Computed values

| crystal | system | functional | remark | result |
|---|---|---|---|---|
| Si(100)-2×1 with both atoms of every dimer capped by a single H | reaction Si-H* + Hf(NEt2)4 → Si-Hf(NEt2)3* + HNEt2 (ligand exchange on a hydrogen-ended surface), surface cell area 1.18 nm² | ωB97M-V//r2SCAN+rVV10 | not checked against measurements | adsorption energy prior to reaction, negative for binding -1.10 eV; energy of reaction between isolated reactants and isolated products -0.27 eV; ΔE_rxn from the separated reactants to the separated products, at the most favourable site found -0.42 eV; energy change from separated reactants to products still adsorbed on the surface -0.68 eV; desorption energy E_des (gaseous product) 0.41 eV |
| hydroxylated α-quartz SiO2(0001) with 9.7 geminal silanols per nm² | etch step (*O)2SiF2 + HF(g) → (*O)SiF3 + *OH (HF breaking the Si-O back bond), surface unit cell of 1.44 nm² | ωB97M-V//r2SCAN+rVV10 with a CCSD(T) cluster correction | not checked against measurements | pre-reaction adsorption energy, negative for a bound state -0.63 eV; ΔE_rxn (separated reactants → product) -0.08 eV |